DFT results

Formula & Case & Method & Remark & Effective correlation energy U (negative for negative-U behavior), charge state 0 [eV] \\
\hline
interstitial O near the interface of SiO2 on 4H-SiC(1-100) & 0.1 Å into the amorphous SiO2 from interface 2, bonded to 3 Si at charge +2, bonded to 2 Si at charge -2 & HISS & one site in one model; includes a wider rearrangement of the stack; its rebonding leaves an atom further out short of a bond; the defect moves or rebonds away from this site; the same calculation in HSE06 missed its lab check & 2.29 \\